Crystal; Case; Theory; Remark; ΔEB(Ga 1s, initial state) with respect to the pristine-film Ga average [eV]; Initial-state contribution to the Ga 1s binding energy shift, referenced to the same atom with no defect present [eV]
amorphous In-Ga oxide (In:Ga = 1:2); "Ga atom (bonded to 5 O; 2.42 Å from the defect) at an O vacancy (charge +2; the missing O was bonded to 1 In and 2 Ga; nearest metals Ga at 2.1 Å, Ga at 2.4 Å, Ga at 2.8 Å, In at 3.2 Å and Ga at 3.4 Å)"; r2SCAN meta-GGA; "not checked against measurements; a learned potential made the glass; includes a lasting rearrangement of the glass; without the cell's charged background, about 0.2 eV higher per unit of positive charge; with the core hole its sign may differ"; 0.24; -0.08